{"formula": "SrZr₀.₇₅Hf₀.₂₅O₃/Sr₀.₅Pb₀.₅Hf₀.₇₅Ti₀.₂₅O₃ heterojunction, pseudomorphic on SrZr₀.₇₅Hf₀.₂₅O₃(001)", "xc": "a dielectric-dependent hybrid + SOC", "hole barrier from the first layer into the second [eV]": -1.236, "computed first layer's gap [eV]": 6.032, "computed second layer's gap [eV]": 3.541}
{"formula": "CdCo on amorphous ZrO2", "xc": "r²SCAN with HSE06 band edges", "remark": "a learned potential made the glass; doubtful", "hole barrier [eV]": 4.032}
{"formula": "2D heterostructure HfS₃/MoS₂", "xc": "r²SCAN+rVV10 with HSE06 band edges", "electron barrier from the lower sheet into the upper [eV]": -0.461}
{"formula": "R-3m BaNiF6(11-20) on P42/mnm MgF2(100)", "xc": "r²SCAN+rVV10 with HSE06 band edges", "valence offset (film less substrate) [eV]": 0.19, "conduction offset (film less substrate) [eV]": -5.46}